DFT results

- CoCu (P4/nmm): DFT (PBEsol) bulk modulus 190 GPa
- LiBr (P6₃/mmc, No. 194), -3% biaxial strain in the (10-10) plane: PBE0 theoretical band-gap energy 6.9 eV [experimental value: unstrained LiBr (NaCl structure, Fm-3m): band gap = 7.6 eV]
- beta-MgPd₃ (Pm3̄m, No. 221): EAM (force field) average volume per atom 16 Å^3/atom
- FeGeSi (Cmmm, No. 65), -1% biaxial strain in the (001) plane: DFT (PBEsol) lattice parameter a 4.747 Å, cell parameter along the b axis 7.961 Å, unit cell dimension c 8.123 Å, crystal density 6.775 g/cm3, mean nearest-neighbor separation 2.419 Å, minimum first-shell coordination distance d_min of Fe 2.374 Å